Calculated properties

| compound | symmetry | system | functional | remark | mean electron mass [electron masses] |
|---|---|---|---|---|---|
| scheelite-type lead tungsten oxide | - | uniaxial [001] strain of +1% | LDA | - | 0.92 |
| In3KP2Te2 | #115 | - | r²SCAN | - | 0.13 |
| ordered Ba0.75Ca0.25Te | #123 | - | LDA | doubtful | 0.30 |
| AgYSe2 | #12 | +1.5% isotropic strain within the (100) plane | r²SCAN | doubtful | 1.03 |
| thallium hexachlorostannate (Tl2SnCl6) | #225 | - | MS2 | - | 0.49 |
| TiP2O6F2 | #147 | - | LDA+U | doubtful | 1.91 |
| Al5InP2Sb4 | #8 | - | PBEsol+D3 | - | 0.11 |
| antimonyl bromide (SbOBr) | #129 | +1.5% isotropic strain within the (001) plane | OFR2 | - | 0.35 |
| β-acetonitrile (C2H3N) | Cmc21 | at 2 GPa | GLLB-SC | - | 1.25 |
| MgCd3S2Se2 | R3m | - | SCAN+rVV10 | - | 0.15 |
| AtBr2Cl | #36 | - | optB86b-vdW | - | 0.83 |
| YScSe2O6F2 | Pm | +1.6% biaxial strain in the (010) plane, other dimensions held | r²SCAN | doubtful | 2.09 |
| CaBa2B2Se6 | #12 | - | HSE06 | - | 0.83 |
| C4H7BrINTe2 | Cc | at 6 GPa | r²SCAN | - | 1.57 |
| Ga2Ba2O5 | #46 | at the lattice parameters of Ba2In2O5 | LDA | - | 0.16 |
| CF2OS | #14 | -1.5% isotropic strain within the (010) plane | r²SCAN+D3(BJ) | - | 3.26 |
| strontium silicofluoride (SrSiF6) | #148 | at the lattice parameters of SrGeF6 | LDA | doubtful: it relaxed to a cell whose proportions differ from the given one's by over 8% | 0.52 |
| C14H12F12I2N2 | #2 | under 4 GPa | LDA | - | 1.13 |
| ZnCaPH | #166 | - | HSE12 | - | 0.40 |
| BiInNaCs | #160 | - | HSEsol | - | 0.33 |
| Zn4BeMgS6 | #8 | +2% axial strain along [100] at fixed cross-section | HSE06 | - | 0.24 |
| Zn2BePbS4 | #156 | - | LDA | doubtful: the gap is so narrow that the bands may be inverted | 1.16 |
| LiGeBiTe3 | #156 | - | GAM | - | 0.35 |
| C2H9N4O4P | #9 | - | r²SCAN+D3(BJ) | doubtful: the cell isn't fully relaxed | 3.35 |